1. AmCuCs<sub>2</sub>Cl<sub>6</sub> (space group Fm-3m, cubic): r2SCAN+rVV10 reflectance (λ = 450 nm) 10 %, reflectance (λ = 550 nm) 9 %, reflectance (λ = 633 nm) 8 %, reflectance (λ = 650 nm) 7 %
2. MnNBr<sub>3</sub> (space group C2/m, monoclinic): r2SCAN+U+rVV10 volume per atom 32.0 A^3/atom